{"formula": "TiMn", "sg": "P4/nmm", "xc": "PBEsol", "lowest zone-center optical phonon frequency (negative if imaginary) [cm-1]": 150.0}
{"formula": "LiH3NBr", "sg": "P21", "case": "on the lattice of LiH3NI", "xc": "HSE06+D3", "calculated lowest direct bandgap [eV]": 5.362, "hole effective mass (harmonic mean over directions) [m₀]": 2.331}
{"formula": "Cd2PbO4", "sg": "Pbam", "xc": "r2SCAN", "E_form [eV atom⁻¹]": -1.2}
{"formula": "TiCo2PdSi4", "sg": "Pm", "xc": "SevenNet-0 (machine-learned potential)", "B_0 [GPa]": 161}
{"formula": "CuCr4AlSe8", "sg": "F-43m", "xc": "mBJ", "calculated band gap E_g [eV]": 0.4}
{"formula": "Ti2Nb3Ru5", "sg": "P4/mmm", "xc": "AM05", "remark": "doubtful: it includes the strain energy of another functional's geometry", "E_form [eV atom⁻¹]": -0.4}
{"formula": "SnGe3", "sg": "P-4m2", "xc": "r2SCAN", "E_form [eV atom⁻¹]": 0.0}
{"formula": "BaNbB4", "sg": "P6/mmm", "case": "in the CaNbB4 lattice", "xc": "PET-OMat-S (machine-learned potential)", "B_0 [GPa]": 250}
{"formula": "W3CoNi4", "sg": "P4/mmm", "xc": "SCAN", "magnetization M [μB/atom]": 0.3}
{"formula": "Sr2Au2InGa5", "sg": "C2", "case": "in the Sr2Zn2InGa5 lattice", "xc": "PBEsol", "B_0 [GPa]": 77}
{"formula": "K2SnH5F", "sg": "I4mm", "xc": "SevenNet-0 (machine-learned potential)", "remark": "without LO-TO splitting", "maximum zone-center phonon frequency (no LO-TO splitting) [cm-1]": 1498}
{"formula": "C6H6N2O5", "sg": "P21/c", "case": "at 1 GPa", "xc": "DD-r²SCANH", "calculated lowest direct bandgap [eV]": 6.201}
{"formula": "BaSnF6", "sg": "Fm-3m", "case": "-0.8% biaxial strain in the (111) plane", "xc": "G0W0+BSE", "E_B of the lowest-lying direct exciton [eV]": 3.328, "lowest optically allowed excitonic transition energy [eV]": 7.895, "BSE refractive index at 589 nm": 1.355}
{"formula": "RuSn4", "sg": "P3_121", "xc": "r2SCAN", "average volume per atom [Å3/atom]": 23}
{"formula": "Rb2TiBr4I2", "sg": "C2/m", "xc": "r2SCAN", "remark": "doubtful", "conduction-band effective mass [m₀]": 2.05}
{"formula": "SrAu3Al2", "sg": "P6/mmm", "xc": "MS-PBEl", "remark": "doubtful", "mean density of states in a window of roughly ±0.2 eV centred on E_F [states/eV per atom]": 0.346}